DFT results

r2SCAN+rVV10 predicts that orthorhombic KCuO2 (010) deposited on rhombohedral MoS2 (0001), lattice match 2 has a separation work of 0.216 J/m², a shortest nearest-neighbor distance across the interface of 3.34 Å and an interface dipole potential step ΔV of -1.59 eV.
r2SCAN+rVV10 gives cubic BaZrO3 (100) deposited on tetragonal Zn3P2 (001) a separation work of 0.990 J/m², a shortest nearest-neighbor distance across the interface of 1.94 Å and an interface dipole potential step ΔV of -2.32 eV.